Calculated properties

Si(100)-(2×1), with one OH and one H on each dimer, and every OH on the same side of the row, recoil ejection of Si(OH) from the surface, 8.674 eV of recoil energy imparted along the outward normal to the entire Si(OH) moiety, attached via 3 Si–Si bonds with its Si lying 2.04 Å beneath the topmost atom, 1.18 nm² simulation cell, 0 K, single run
functional: r²SCAN molecular dynamics
peak restoring force F_max on Si(OH): 4.62 eV/Å
vertical displacement of Si(OH) at maximum force: 1.14 Å
off-normal angle of the Si(OH) trajectory as it gets clear of the surface: 43 degrees
E_trans,∥(Si(OH)) on clearing the surface: 0.53 eV
kinetic part of the Si(OH) rovibrational energy at escape: 0.13 eV
substrate kinetic energy as Si(OH) escapes from the surface: 0.55 eV